Computed values

Formula	Case	Functional	Remark	Result
ZrO<sub>2</sub>:Ca (Pca2₁, 3.12% cation-site substitution, 1.56% of O sites vacant for charge balance)	(111) film at +2% biaxial strain, one quasi-random Zr31CaO63 cell	LDA	not checked against measurements	calculated VBM–CBM gap (counting any defect levels) 3.5 eV
tellurium-doped Hf<sub>0.5</sub>Zr<sub>0.5</sub>O<sub>2</sub> in the polar Pca2_1 phase, Te on 3.12% of cation sites	stress-free, one quasi-random Zr16Hf15TeO64 cell	r2SCAN+rVV10	not checked against measurements	calculated VBM–CBM gap (counting any defect levels) 3.6 eV
layered hexagonal GaN alloyed with Nd (8.33% of the cation sublattice), flat layers imposed	stress-free, one quasi-random Ga44Nd4N48 cell	LDA	the same calculation in HSE06 missed its lab check; 4f levels left out	calculated VBM–CBM gap (counting any defect levels) 1.5 eV
monoclinic ZrO<sub>2</sub> (P21/c) containing Mo substituents at 12.5% of cation sites, with charge neutrality kept by cation vacancies at 6.25% of cation sites	stress-free, one quasi-random Zr26Mo4O64 cell	HSE06	not checked against measurements	calculated VBM–CBM gap (counting any defect levels) 3.6 eV
cation-anion co-doped bulk AlN in the graphite-like hexagonal phase (sheets held planar, Hf replacing 8.33% of cations and C replacing 8.33% of anions)	stress-free, one quasi-random Al44Hf4C4N44 cell	LDA	the same calculation in HSE06 missed its lab check	calculated VBM–CBM gap (counting any defect levels) 2.3 eV
wurtzite GaN co-doped with Ca (4.17% of cation sites) and Hf (4.17% of cation sites)	stress-free, one quasi-random Ga44Ca2Hf2N48 cell	HSE06 on r2SCAN+rVV10 geometries	this method missed its lab check	calculated VBM–CBM gap (counting any defect levels) 3.2 eV
rutile TiO<sub>2</sub> supercell (8 formula units) with 1 Ge substituting for Ti	(001) film at 0% biaxial strain, space group C2/m	DD-PBE0 on r2SCAN+rVV10 geometries	not checked against measurements	calculated VBM–CBM gap 3.1 eV
5-layer stack of BN in Ab Bc Ab Ba Ab stacking	sites lettered from the bottom, anions in capitals	HSE06 on r2SCAN+rVV10 geometries	not checked against measurements	calculated VBM–CBM gap 5.6 eV
wurtzite AlN containing 33.3 at.% gadolinium relative to total cations	(0001) film at -2% biaxial strain, one quasi-random Al32Gd16N48 cell	HSE06 on r2SCAN+rVV10 geometries	this method missed its lab check; 4f levels left out	calculated VBM–CBM gap (counting any defect levels) 3.8 eV
HfO<sub>2</sub> with the monoclinic P21/c structure, Sc acceptors on 12.5% of the cation sublattice, O-site vacancies (3.12%) providing charge compensation	stress-free, one quasi-random Hf28Sc4O62 cell	HSE06	not checked against measurements	calculated VBM–CBM gap (counting any defect levels) 5.1 eV
wurtzite Al<sub>0.67</sub>Sc<sub>0.33</sub>N containing 8.33 at.% gallium relative to total cations	(0001) film at -2% biaxial strain, one quasi-random Al28Sc16Ga4N48 cell	HSE06 on r2SCAN+rVV10 geometries	this method missed its lab check	calculated VBM–CBM gap (counting any defect levels) 4.8 eV
5-layer stack of WS2 in AbA CaC BcB CbC BaB stacking	sites lettered from the bottom, anions in capitals	LDA	not checked against measurements	calculated VBM–CBM gap 0.9 eV
perovskite modification of BaSnO<sub>3</sub>	(111) film at +2% biaxial strain, space group R-3m	HSE06 on r2SCAN+rVV10 geometries	not checked against measurements; functionals give different space groups	calculated VBM–CBM gap 2.2 eV
Zn-substituted wurtzite Al<sub>0.75</sub>Sc<sub>0.25</sub>N, 18.8% on cation sites, with 6.25% of N sites vacant to compensate	stress-free, one quasi-random Al27Sc12Zn9N45 cell	HSE06 on r2SCAN+rVV10 geometries	this method missed its lab check	calculated VBM–CBM gap (counting any defect levels) 2.2 eV
Hf<sub>0.5</sub>Zr<sub>0.5</sub>O<sub>2</sub> with the monoclinic P21/c structure, In acceptors on 18.8% of the cation sublattice, O-site vacancies (4.69%) providing charge compensation	stress-free, one quasi-random Hf13Zr13In6O61 cell	HSE06 on r2SCAN+rVV10 geometries	not checked against measurements	calculated VBM–CBM gap (counting any defect levels) 5.0 eV
Ga,Nb-codoped polar orthorhombic ZrO<sub>2</sub> (Pca2₁) with 6.25% Ga and 6.25% Nb on the cation sites	stress-free, one quasi-random Zr28Ga2Nb2O64 cell, lowest unconstrained path found for polarization reversal in 32 formula units	HSE06 on r2SCAN+rVV10 geometries	-	calculated VBM–CBM gap (at the transition state) 4.8 eV